compound & system & method & remark & binding energy (positive if bound) relative to a free H atom (charge +2 before and after) [eV] & binding energy (positive if bound) relative to a free H atom (Fermi level at the VBM of monoclinic HfO2) [eV] & binding energy (positive if bound) relative to a free H atom (Fermi level at mid-gap of monoclinic HfO2) [eV] \\
\hline
H-decorated V_O near the interface between the (001) face of monoclinic HfO2 and amorphous SiO2 & at a depth of 0.2 Å in monoclinic HfO2 from interface 1 & HISS & one site in one model; the defect moves or rebonds away from this site; the passivant doesn't stay bonded at the defect; includes a wider rearrangement of the stack; its depth differs with its charge; not checked against measurements & 0.31 & 5.68 & 2.42 \\